Q: What does SevenNet-0 (machine-learned potential) give for In2GaAlO6 (space group Cm) (remark: doubtful: the cell and its end members may not have kept one structure)?
A: The mixing energy relative to Ga3AlO6 and In3AlO6 in the Cm structure is 18.75 meV atom⁻¹.

Q: What does AM05 give for InGa2AlO6 (space group Cm) (remark: doubtful: it includes the strain energy of another functional's geometry)?
A: The mixing energy relative to Ga3AlO6 and In3AlO6 in the Cm structure is -10.91 meV atom⁻¹.